Simulation summary

* YScInN3 in #5, substitutional Ti impurity at the In site (Ti_{In}) (site 1 of 2), 1 in 6: PBEsol energy of substitution -3.31 eV
* LaMnAl11 in P-1, Zn substituting for Al (next to 10 Al), 1 in 22: PBEsol energy of substitution -0.16 eV
* cubic perovskite CsSrF3, substitutional O impurity at the F site (O_{F}), 1 in 21: HSE06 energy of substitution 4.14 eV
* AgCd2GaTe4 in #121, substitutional Sn impurity at the Ga site (Sn_{Ga}), 1 in 4: HSE06 energy of substitution 1.34 eV